DFT results

Ta(HI)(NH)I2 on N-terminated ε-TaN(10-11) / optB88-vdW//rev-vdW-DF2 (remark: the same calculation in rev-vdW-DF2 missed its lab check; some starts fell apart, so it may be short-lived) / energy of formation from Ta(s), HI(g), NH3(g) and H2(g): -6.28 eV
Ru(CO) adsorbed on CsCl-type RuSi(110) with Ru/Si termination / rev-vdW-DF2 / shortest interfacial Ru–Si bond, adsorbate Ru to surface Si: 2.29 angstrom / minimum Ru(ads)-Ru(surf) bond distance: 2.76 angstrom / intra-adsorbate Ru–C bond length: 1.88 angstrom / intra-adsorbate C–O bond length: 1.16 angstrom
defect complex of an oxygen vacancy and an added nitrogen atom near the a-Al2O3/a-In3GaZn2O8 heterointerface, 0.4 Å into the amorphous Al2O3 from interface 1 / HSE06 (remark: one site in one model; this method missed its lab check) / isotropic part of the 14N hyperfine tensor at the atom with the largest spin, charge state +2: 30.4 MHz
clean (111) facet of Cu, reaction RuCp2 → C10H9Ru* + H* (by C-H scission; RuCp2 = bis(cyclopentadienyl)ruthenium) at a full inhibitor layer of butylphosphonic acid (bound by BuPO3H2 → PC4H10O3* + ½ H2; 5.4 per nm²), less one molecule per cell,, 1.48 nm² cell / optB88-vdW//r²SCAN+rVV10 (remark: not checked against measurements; a higher saddle may lie on the way; an unconfirmed saddle; the inhibitors move aside, over an unknown barrier; the reference layer relaxed to a lower form) / E_TS relative to the separated reactants: 3.40 eV / reaction barrier from the adsorbed state: 4.03 eV / E_TS(inhibited) − E_TS(uninhibited), each at its best site: 3.00 eV
surface decomposition of SiH2I2* to SiH2I* + I* on the Si termination of tetragonal-phase MoSi2(112) / optB88-vdW//rev-vdW-DF2 (remark: not checked against measurements) / surface reaction energy ΔE, each adsorbate in its own cell: -1.35 eV
Ge(100)-(2×1), with one H on each dimer atom, reaction Ge-H* + Sn(NMe2)4 → Ge-Sn(NMe2)3* + HNMe2 (ligand exchange on a hydrogen-ended surface), 1.28 nm² cell / RPBE//r²SCAN+rVV10 (remark: not checked against measurements) / energy barrier measured from the adsorbed state: 0.27 eV / E_TS relative to separated reactants: 0.95 eV / backward barrier from the adsorbed products: 0.70 eV / overall activation energy, largest rise from any state to a later one, with desorption included: 0.95 eV
the gas-phase reaction ZrCp(OtBu)3 → ZrCp(OH)(OtBu)2 + Me2C=CH2 / transition-state theory on ωB97M-V//PBE0-D3(BJ) (remark: not checked against measurements) / log10 of the high-pressure-limit rate constant in s⁻¹ at 200 °C: -15.0 / log10 of the high-pressure-limit rate constant in s⁻¹ at 300 °C: -10.1 / log10 of the high-pressure-limit rate constant in s⁻¹ at 400 °C: -6.7
antipolar o-HfO2 (001) film (Pbca, freestanding, 6 cation layers thick), indexed on a 10.0 × 5.2 × 5.0 Å cell, with 2 HF taken up on each face per 52 Å² cell / r²SCAN+rVV10 (remark: not checked against measurements) / surface stress component parallel to the 5.21 Å lattice vector (positive = tensile): -0.10 N/m / surface stress f_⊥ (perpendicular to the 5.21 Å cell edge, positive for tension): 0.75 N/m / shear surface stress along the 5.21 Å cell edge (absolute value): 0.01 N/m